{"formula": "YAG (Al5O12Y3)", "case": "Co incorporated on the Y sublattice", "xc": "DD-RSH-CAM", "remark": "this charge state isn't settled", "shortest Co–O bond length, q = +4 [Å]": 1.86, "Δr(Co) from the lattice site, q = +4 [Å]": 0.76}
{"formula": "alpha-Al2O3", "sg": "R-3c, rhombohedral", "case": "complex of F incorporated on the O sublattice and Zr incorporated on the Al sublattice, charge +1, spin 1/2, about C1 symmetry, nucleus: Al with 6 O at 1.83 to 1.98 Å, 3.56 Å from the atom with the most spin", "xc": "PBEsol on HSE06 geometries", "²⁷Al quadrupolar coupling constant [MHz]": -3.03, "Voronoi spin population of the atom [electrons]": 0.004}